Ge4Se3S [P-1], Sn on S's site, an ordered alloy
functional: G0W0 from r²SCAN + r²SCAN+rVV10 relaxation energies
remark: a lower state may be missing; a charge may not be stable; not converged with the cell's size; not checked against measurements
transition level above valence band (0/-1): 0.84 eV
transition level above valence band (-1/-2): 0.94 eV

amorphous In-Ga-Zn-O (In:Ga:Zn = 4:1:1), hydroxyl's O at interstitial H (charge +1)
functional: r²SCAN with half a core hole
remark: such values missed their lab check; a learned potential made the glass; some sites aren't minima in HSE06; some sites include a lasting rearrangement of the glass
shift of the centroid of the O K-edge absorption (relative to the same atom without the defect, mean over the 6 sites where it's bonded to 2 In and 1 Zn): 1.46 eV
shift of the centroid of the O K-edge absorption (relative to the same atom without the defect, mean over the 11 sites where it's bonded to 3 In): 1.46 eV

the gas-phase ion-pair formation e⁻ + ScH(NEtMe)2 → Sc(NEtMe)2⁺ (rearranged) + H⁻ + e⁻
functional: ωB97M-V//ωB97X-D3(BJ)
remark: not checked against measurements
thermochemical threshold energy at 0 K: 7.28 eV

aqueous TS2 of Si-O bond dissociation in Si(CH3)(OH)2-OSiH3 (low-k organosilicate cluster) by HF, 2 further explicit waters, etchant at 1 mol/L, associative path; at this point: 2 H transfers
functional: B3LYP-D4/C-PCM
Si-O distance (bond to the leaving group): 1.805 Å
magnitude of the imaginary frequency: 606 cm-1

gaseous Ni(EtCp)Cl
functional: ωB97M-V//ωB97X-D3(BJ)
ground-state spin multiplicity: 3

MoN [Pnma], Cl_{i} diffusion, stable configuration: substitutional Cl on the N sublattice plus the ejected N atom
functional: r²SCAN+rVV10 on rescaled r²SCAN geometries
remark: not checked against measurements; the small cell strains the interstitial, raising its energy; the small cell strains the saddle, raising its energy; an unconverged hop may be higher; a lower path may have been missed
migration barrier for diffusion in three dimensions (without zero-point energy): 5.16 eV
migration barrier for diffusion in three dimensions (with zero-point energy from r2SCAN): 5.14 eV

atomic H coadsorbed with Cp on Ir(111) (Cp preadsorbed at 1.2 per nm²), cell cross-section 1.61 nm^2
functional: rev-vdW-DF2
shortest bond from adsorbate H to surface Ir: 1.60 Å

bare Ni(111), ordered monolayer of the phosphonic acid C7H9O3P (R-PO(OH)2 → RPO3H* + ½ H2, R = benzyl), 3.85 molecules per nm², 2 per cell
functional: optB88-vdW on rev-vdW-DF2 geometries
remark: not checked against measurements; uncertain by about 0.2 μB
change in the ferromagnetic slab's spin moment on coating: 0.2 μB per molecule

an extra B atom in amorphous Ti35Al15N50, mean over cells, without zero-point energy
functional: r2SCAN meta-GGA
remark: not checked against measurements; the glass itself settled at a site, which makes this unsure; a most stable site has a host atom moved to another place, and a lower one may have been missed; a site's energy may be too low, if the glass itself settled; a cell of the glass isn't fully settled; a learned potential made the glass
solution energy at the most stable site (per atom, from α-rhombohedral B): -0.51 eV

amorphous In-Zn oxide (In:Zn = 5:1), In atom (bonded to 6 O; 3.92 Å from the defect) at an O vacancy holding two H (charge 0; as two H on metals; the missing O was bonded to 3 In; nearest metals In at 1.8 Å, In at 2.2 Å, In at 2.3 Å, In at 3.1 Å and In at 3.3 Å)
functional: LAK on r²SCAN geometries
remark: such values missed their lab check, which had only other elements; a learned potential made the glass; includes a lasting rearrangement of the glass
quadrupole coupling C_Q of ¹¹⁵In: 82 MHz

HfZrO4 [Pc], Y_{Zr}, polar orthorhombic phase, Hf and Zr in alternate (001) planes, charge +1, spin 1, about C1 symmetry, nucleus: Zr with 7 O at 2.08 to 2.19 Å, 2.13 Å from the atom with the most spin
functional: HSE06 hybrid DFT
remark: a lower, rearranged state exists; the isotropic part is numerically unsure by about 3 MHz; the isotropic part lacks core polarization
isotropic ⁹¹Zr hyperfine coupling a: 8.22 MHz

monoclinic HfO2(-111), OH-terminated with 2.3 terminal and 2.3 bridging groups per nm², where F substitutes for OH at 3.1 per nm², recoil ejection of HfF from the surface, single trajectory, 22.6 eV kick to the whole HfF group along the outward normal (5 Hf-O and 1 Hf-F surface bonds, Hf 1.85 Å below the topmost atom), 1.31 nm² cell at 0 K, fragment taken as the kicked atoms with the ligands they carried, less any lost on the way
functional: r²SCAN molecular dynamics
remark: may be off, as the trajectory didn't conserve energy well
kinetic energy of the departing fragment along the normal (at 11.8 fs): 21.04 eV
kinetic energy of the departing fragment along the normal (at 22.3 fs): 18.44 eV
kinetic energy of the departing fragment along the normal (at 35.8 fs): 14.86 eV
kinetic energy of the departing fragment along the normal (at 49.3 fs): 11.21 eV
kinetic energy of the departing fragment along the normal (at 65.8 fs): 7.33 eV
kinetic energy of the departing fragment along the normal (at 86.8 fs): 4.77 eV

2H-WSe2 [P63/mmc], O_{Se}-P_{Se} associate, 2H polytype, at the measured lattice, charge -1, C3v symmetry, atom: the defect's P, with 3 W and 1 O as neighbours
functional: r2SCAN meta-GGA
on-site force constant (stiffest axis, with all other atoms held): 18.0 eV/Å²
on-site force constant (middle axis, with all other atoms held): 11.1 eV/Å²
on-site force constant (softest axis, with all other atoms held): 10.9 eV/Å²

hydroxylated wurtzite ZnO(0001) (5.6 bridging OH/nm²), O atom (in C2H7GaNO; bonded to H and Ga) of the adsorbed product of the step O-Ga(NMe2)2* + H2O → O-Ga(NMe2)(OH)* + HNMe2 (earlier: Ga(NMe2)3 monomer binds at O-H and loses NMe2 as HNMe2), 0.92 nm⁻² coverage
functional: r²SCAN on r²SCAN+rVV10 geometries
remark: the slab has an unscreened polarization field; the product may have lower forms
Bader charge of O (ground state): -1.28 e
Bader charge of O (with the core hole, counting its charge): -0.76 e
adsorbate's gain of Bader electrons with the core hole (which overstates the charge transfer): 0.25

gaseous Ti(NEtMe)2, name: bis(ethylmethylamido)titanium
functional: G0W0@ωB97X-D3(BJ)//ωB97X-D3(BJ)
remark: not checked against measurements
binding energy of occupied level 7 (counted from the highest, with levels of like energy grouped): 12.4 eV
binding energy of occupied level 8 (counted from the highest, with levels of like energy grouped): 12.4 eV
binding energy of occupied level 9 (counted from the highest, with levels of like energy grouped): 13.0 eV
binding energy of occupied level 10 (counted from the highest, with levels of like energy grouped): 13.7 eV
binding energy of occupied level 11 (counted from the highest, with levels of like energy grouped): 13.9 eV
binding energy of occupied level 12 (counted from the highest, with levels of like energy grouped): 14.3 eV

cadmium-doped wurtzite ZnO (25% of cation sites), (0001) growth plane, -3% biaxial strain, disorder represented by a single quasi-random Zn36Cd12O48 supercell
functional: r2SCAN meta-GGA
remark: not checked against measurements
static permittivity perpendicular to c (at fixed strain): 9.46
static permittivity along c (at fixed strain): 10.10

amorphous ternary oxide containing indium and gallium in a mole ratio of 2 to 1, In atom (bonded to 5 O and 1 H; to 6 O without the defect; 2.20 Å from the defect) at an O vacancy holding two H (charge 0; as two H on metals; the missing O was bonded to 2 In and 2 Ga; nearest metals Ga at 2.0 Å, Ga at 2.0 Å, In at 2.6 Å, In at 2.6 Å and Ga at 3.5 Å)
functional: LAK on r²SCAN geometries
remark: such values missed their lab check, which had only other elements; a learned potential made the glass
quadrupole coupling C_Q of ¹¹⁵In: -231 MHz

TaN(100) (cubic, clean, distorted), F atom (bonded to Ta of the surface; F-surface Ta 1.88 Å) of reacted hexafluorobutadiene (split into C4F2 (on N and Ta) and 4 × F (on Ta)), 0.65 nm⁻² coverage
functional: PBEsol ΔSCF on r²SCAN+rVV10 geometries
remark: not checked against measurements; the thin slab distorts; the surface is metastable, as it has a lower form; the slab is probably too thin, so it may be 0.4 eV off; other products may be lower
core-level F 1s binding-energy shift (relative to F bonded to C in gaseous C4F6, F-C 1.31 Å, after adding the adsorbate-free surface's work function): -6.66 eV

surface-hydroxylated bixbyite-structured Y2O3(111) bearing 3.1 bridge-bonded OH per nm², Hf atom (in Cl3Hf; bonded to 3 Cl, and to 3 O of the surface) of reacted HfCl4 (split into Cl3Hf (on O and Y) and Cl (on Y)), 0.52 nm⁻² coverage
functional: r²SCAN on r²SCAN+rVV10 geometries
remark: other products may be lower
Bader charge of Hf (ground state): 2.49 e
Bader charge of Hf (with the core hole, counting its charge): 2.56 e
adsorbate's gain of Bader electrons with the core hole (which overstates the charge transfer): 0.55

alpha-Al2O3 [R-3c], Ga on Al's site next to interstitial Cu, charge 0, spin 1/2, about C3 symmetry, nucleus: Al with 6 O at 1.85 to 2.00 Å, 2.79 Å from the atom with the most spin, mean of 3 alike
functional: DD-PBE0 on HSE06 geometries
remark: this charge is never the stable one; the isotropic part lacks core polarization
isotropic ²⁷Al hyperfine coupling a: -3.01 MHz
axial ²⁷Al hyperfine coupling b (A∥ = a + 2b): 0.45 MHz

MoP [P-6m2], W_{i} diffusion
functional: optB86b-vdW on r²SCAN geometries
remark: not checked against measurements; a lower path may be missing
migration barrier (within the (001) plane): 0.63 eV
upper bound on the migration barrier (in all three dimensions): 0.71 eV
solution energy at the highest saddle (against bulk W): 8.53 eV
migration barrier as a true interstitial, never resting on a host atom's site: 0.41 eV

4H-SiC, N_{C}-S_{C} associate, 4H polytype, charge 0, spin 1/2, on the hexagonal site of C and the quasi-cubic site of C, about Cs symmetry, nucleus: C with 4 Si at 1.84 to 1.89 Å, 1.84 Å from the atom with the most spin
functional: DD-PBE0 on HSE06 geometries
remark: probably depends on the cell's size
net spin on the atom (in its Voronoi cell): 0.030 electrons

near-interface oxygen vacancy in a-La2O3/a-SiO2, at a depth of 0.8 Å in amorphous La2O3 from interface 2, with 3 La and 1 Si nearest neighbors
functional: HSE06 hybrid DFT
remark: one site in one model; the defect moves or rebonds away from this site; not converged with the cell's size; this method missed its lab check
transition level above valence band of amorphous La2O3 (+1/0): 2.25 eV
transition level below conduction band of amorphous La2O3 (+1/0): 2.47 eV
transition level above valence band of amorphous SiO2 (+1/0): 4.41 eV
transition level below conduction band of amorphous SiO2 (+1/0): 3.07 eV

surface decomposition Mo(PF3)* → Mo* + PF3* on β-phase Mo2N(001) terminated by both Mo and N
functional: rev-vdW-DF2
remark: further bonds break past the saddle
Mo-P distance in the transition state (breaking bond): 3.66 Å
magnitude of the transition state's imaginary frequency (rigid slab): 57 cm-1
net Bader charge on the adsorbate in the transition state: -0.81 e
zero-point correction to the forward barrier: -0.02 eV

amorphous MgAl2O4 with one added La atom, +3 charge state, average over supercells
functional: PBEsol on r²SCAN geometries
remark: not checked against measurements; a learned potential made the glass; a lower path may be missing
barrier to migrate 10 Å from its lowest site: 4.09 eV

a-Ir36Ta54N10, melt-quenched, frozen ions
functional: LDA + Kubo-Greenwood on PBEsol geometries
remark: the same calculation in r2SCAN missed its lab check on glasses; not fully relaxed; a learned potential made the glass
residual resistivity: 174 μΩ cm

the gas-phase protolysis GeCl(OCH3)3 + CH3OH → Ge(OCH3)4 + HCl
functional: transition-state theory with Eckart tunneling on ωB97M-V//ωB97X-D3(BJ)
remark: this method missed its lab check on rates
log10 of the reaction probability per collision (100 °C, high-pressure limit): -12.9
log10 of the reaction probability per collision (200 °C, high-pressure limit): -11.4
log10 of the reaction probability per collision (300 °C, high-pressure limit): -10.4
log10 of the reaction probability per collision (400 °C, high-pressure limit): -9.6

Si(100)-p(2×2) + 1.7 S/nm², adsorbed on the bare buckled-dimer surface, 1.18 nm^2 surface supercell
functional: HSE06//r²SCAN+rVV10
remark: r2SCAN+rVV10 missed its lab check on level shifts
highest occupied level of the slab's upper half (relative to vacuum): -5.66 eV
lowest unoccupied level of the slab's upper half (relative to vacuum): -4.69 eV

cubic BAs, Cu at the B position, net spin 1 μB at charge -1 and 0 μB at charge -2
functional: HISS
remark: such values missed their lab check
vertical emission energy if radiative (electron capture at charge -1): 0.90 eV
vertical photoionization energy (electron release from charge -2): 1.16 eV
vertical emission energy if radiative (hole capture at charge -2): 0.99 eV
vertical photoionization energy (hole release from charge -1): 1.24 eV

C [Fd-3m], Al on C's site next to O on C's site, charge 0, Cs symmetry
functional: PBEsol at r²SCAN's lattice
mean distance from O to 2 C neighbours (for the defect's O): 1.458 Å

β-Si3N4, C_{Si}-V_{N} associate, N site surrounded by 3 Si atoms averaging 1.74 Å away, m_tot(q = 0) = 1 μB, m_tot(q = -1) = 0 μB, q = 0 not in its ground-state configuration
functional: DD-r²SCAN
remark: from an extrapolated curve; such barriers missed their lab check, and real ones can be far lower
classical capture barrier from the configuration-coordinate curves (hole capture at charge -1): 2.49 eV

amorphous ternary oxide containing gallium and zinc in a mole ratio of 2 to 1, H atom (neighbours Ga at 1.60 Å (which has 4 O), Zn at 1.79 Å (3 O); nearest O at 2.38 and 2.43 Å) at an O vacancy holding two H (charge 0; as two H on metals; the missing O was bonded to 2 Ga and 2 Zn; nearest metals Zn at 1.7 Å, Ga at 2.0 Å, Ga at 2.2 Å, Zn at 2.4 Å and Zn at 3.5 Å)
functional: LAK on r²SCAN geometries
remark: such values missed their lab check, which had only other elements; a learned potential made the glass
quadrupole coupling C_Q of ²H: 0.093 MHz
field-gradient asymmetry η: 0.03